Simulation summary

We ran PET-OMat-S (machine-learned potential) on Mg2Sc2MoWO8 (C2/m) (+1.5% uniaxial strain along [010]) (remark: not the ground state; doubtful: it relaxed to a cell whose proportions differ from the given one's by over 8%; without LO-TO splitting) and found that its ω_max(Γ) is 585 cm⁻¹.

We ran PBEsol on MgZnO2 (I41/amd) (-0.8% uniaxial strain along [001]) and found that its min. optical phonon freq. at Γ (imag. as negative) is 157.8 cm⁻¹, its average lattice thermal conductivity at 300 K is 15.95 W m-1 K-1, its in-plane (⊥ c) lattice thermal conductivity at 300 K is 16.24 W m-1 K-1, its lattice thermal conductivity in the c direction at 300 K is 15.36 W m-1 K-1 and its orientation-averaged phonon thermal conductivity at 300 K for isotopically pure material is 16.15 W m-1 K-1.

We ran HSE06 on Ba4ZrSnO8 (Cmmm) (remark: doubtful: it includes the strain energy of another functional's geometry) and found that its energy of mixing ΔE_mix (reference states: Ba2ZrO4 and Ba2SnO4, both in space group I4/mmm) is -6.844 meV atom⁻¹.

We ran HSE06 on tetragonal B2CS (No. 122) and found that its theoretical energy gap is 2.2 eV.